First-principles data

- bond scission of adsorbed CH₂C(CH)C(CH₂)O that gives CH₂C(C)C(CH₂)O* and H* on ruthenium (10-11): r2SCAN+rVV10//rev-vdW-DF2 (remark: the same calculation in rev-vdW-DF2 missed its lab check) activation barrier from the adsorbed reactant 0.52 eV